Computed values

- monoclinic In$_{2}$SSe$_{2}$ (space group Cc): PBEsol+D3(BJ) calculated VBM–CBM gap 0.9 eV
- tetragonal Cs$_{2}$RbNbOF$_{5}$ (space group I4mm): r2SCAN atomic volume 21 Å³/atom
- orthorhombic CoIrNiAl (space group Pmmm): WC net magnetic moment μ 0.3 μ_B/atom
- trigonal NbCr$_{3}$Al$_{2}$C$_{2}$ (space group P3m1): SCAN (remark: doubtful: it includes the strain energy of another functional's geometry) formation energy per atom -0.1 eV/atom
- tetragonal ErZr$_{2}$Ga$_{4}$ (space group I4/mmm): PBEsol atomic volume 19 Å³/atom
- tetragonal CoNi$_{3}$Cu$_{4}$ (space group P4mm): MACE-MPA-0 (machine-learned potential) second-order elastic constant C$_{44}$ 99.88 GPa, VRH Poisson's ratio 0.308, polycrystalline longitudinal sound velocity 5.350 km s⁻¹, polycrystalline transverse sound velocity 2.816 km s⁻¹, θ$_{D}$ from elastic constants 415.6 K
- monoclinic BiSeI (space group P2$_{1}$/m): HSE06+D3 (remark: doubtful: two programs disagree under rev-vdW-DF2) a-axis length 6.913 Å
- HfZrS$_{2}$Te$_{2}$, two-dimensional crystal, +1% uniaxial strain in its plane, at right angles to a shortest lattice vector: CHGNet 0.3.0 (machine-learned potential) energy difference ΔE with respect to the unstrained lattice 0.248 meV per atom, in-plane uniaxial stress (+ tensile, − compressive) 0.193 N/m